{"formula": "LaNi", "sg": "Cmcm", "case": "(010) slab, no spin", "xc": "DFT (PBE)", "electron work function [eV]": 2.36}
{"formula": "NiSn2", "sg": "Fm-3m", "case": "(111) slab, no spin", "xc": "r²SCAN+rVV10", "E_surf [J/m2]": 0.85}